DFT results

According to HISS, MgCd4O5(110) surface in I4/mmm, tetragonal (d_slab = 4.6 Å) (remark: doubtful: this k-mesh is coarse for a metal) has a VBM depth below vacuum of 5.63 eV.
At the r²SCAN level, a neutral Ba vacancy in BaYCo2O5 in P4/mmm (36-atom cell) shows a mean outward NN displacement Δr around the defect of 0.058 Å and a largest displacement of a host atom of 0.082 Å.